Task: estimate the PET-MAD, by classical dynamics at 300 K result for CsTaWO<sub>6</sub> [Ima2] (temperature: 1200).
Answer: linear thermal expansivity at 300 K by molecular dynamics using a universal machine-learned force field 7.0 ×10⁻⁶ K⁻¹

Task: estimate the PET-OMat, by classical dynamics at 300 K result for Np<sub>2</sub>Ir<sub>3</sub>In [P6<sub>3</sub>/mmc] (temperature: 1600).
Answer: linear thermal expansivity at 300 K by molecular dynamics using a universal machine-learned force field 12.6 ×10⁻⁶ K⁻¹

Task: estimate the PET-MAD, by classical dynamics at 300 K result for LiGaSnF<sub>6</sub> [Pc] (temperature: 800).
Answer: linear thermal expansivity at 300 K by molecular dynamics using a universal machine-learned force field 24.6 ×10⁻⁶ K⁻¹

Q: What does PET-OMat, by classical dynamics at 300 K give for Na<sub>6</sub>CuPd<sub>2</sub>O<sub>6</sub> [Immm] (temperature: 800)?
A: The linear thermal expansivity at 300 K by molecular dynamics using a universal machine-learned force field is 19.1 ×10⁻⁶ K⁻¹.

Q: What does PET-MAD, by classical dynamics at 300 K give for LaRhP [I4<sub>1</sub>md] (temperature: 1200)?
A: The linear thermal expansivity at 300 K by molecular dynamics using a universal machine-learned force field is 11.7 ×10⁻⁶ K⁻¹.

Q: What does PET-OMat, by classical dynamics at 300 K give for PdPtF<sub>6</sub> [R-3] (temperature: 1200)?
A: The linear thermal expansivity at 300 K by molecular dynamics using a universal machine-learned force field is 25.5 ×10⁻⁶ K⁻¹.

Task: estimate the PET-MAD, by classical dynamics at 300 K result for TiVC<sub>2</sub> [R-3m] (temperature: 3200).
Answer: linear thermal expansivity at 300 K by molecular dynamics using a universal machine-learned force field 10.8 ×10⁻⁶ K⁻¹

Q: What does PET-OMat, by classical dynamics at 300 K give for ZnNi<sub>3</sub>Fe<sub>2</sub>O<sub>8</sub> [Cm] (temperature: 800)?
A: The linear thermal expansivity at 300 K by molecular dynamics using a universal machine-learned force field is 10.2 ×10⁻⁶ K⁻¹.

Q: What does PET-OMat, by classical dynamics at 300 K give for half-Heusler MnNiAs (temperature: 1200)?
A: The linear thermal expansivity at 300 K by molecular dynamics using a universal machine-learned force field is 13.1 ×10⁻⁶ K⁻¹.

Q: What does PET-MAD, by classical dynamics at 300 K give for Hf5NiSb3 [P63/mcm] (temperature: 1600)?
A: The linear thermal expansivity at 300 K by molecular dynamics using a universal machine-learned force field is 10.7 ×10⁻⁶ K⁻¹.

Q: What does PET-MAD, by classical dynamics at 300 K give for Cs<sub>2</sub>BeTi<sub>3</sub>O<sub>8</sub> [P-4m2] (temperature: 1200)?
A: The linear thermal expansivity at 300 K by molecular dynamics using a universal machine-learned force field is 8.4 ×10⁻⁶ K⁻¹.

Task: estimate the PET-MAD, by classical dynamics at 300 K result for Ra2YPaO6 [I4/m] (temperature: 1600).
Answer: linear thermal expansivity at 300 K by molecular dynamics using a universal machine-learned force field 11.0 ×10⁻⁶ K⁻¹